DFT results

DFT-HSE06 predicts that Si substituting for Hf near the a-HfO2/a-In3GaZn2O8 interface (layer: amorphous HfO2, distance from interface 1: 1.5 Å, bonded atoms: 6 O) (remark: one site in one model; shallow levels aren't counted) has a stable charge state q for any EF in the a-In3GaZn2O8 gap of 0.00 e.